(2×2)-O_hcp/Ru(0001) at θ_O = 0.25, Pt atom (bonded to 4 C, and to 3 Ru of the surface) of intact adsorbed Pt(MeCp)Me3, coverage 0.99 per nm²
functional: r2SCAN ΔSCF on r2SCAN+rVV10 geometries
remark: not checked against measurements; partly dissociated, with a bond stretched by over 18%; less sure for a transition metal in a compound
core-level Pt 4f7/2 binding-energy shift (relative to Pt bonded to 8 C in gaseous Pt(MeCp)Me3, after adding the adsorbate-free surface's work function): -1.49 eV
initial-state part of the Pt 4f7/2 shift (relative to Pt bonded to 8 C in gaseous Pt(MeCp)Me3, after adding the adsorbate-free surface's work function): 1.38 eV
final-state (screening) part of the Pt 4f7/2 shift (relative to Pt bonded to 8 C in gaseous Pt(MeCp)Me3, after adding the adsorbate-free surface's work function): -2.87 eV

Al(111) (clean surface), Pt atom (in C8H13Pt; bonded to 7 C, and to Al of the surface) of the adsorbed product of the step Pt(MeCp)Me3 → Pt(MeCp)Me2* + Me*, coverage 0.91 per nm²
functional: PBEsol ΔSCF on r2SCAN+rVV10 geometries
remark: not checked against measurements; the product may have lower forms; less sure for a transition metal in a compound
core-level Pt 4f7/2 binding-energy shift (relative to Pt bonded to 8 C in gaseous Pt(MeCp)Me3, after adding the adsorbate-free surface's work function): -2.01 eV